Compound, Space group, Theory, Computed bandgap [eV]
Al16SiSb15, I-43m, DFT (r2SCAN), 0.00
KLuO2, R-3m, DFT (r2SCAN), 4.24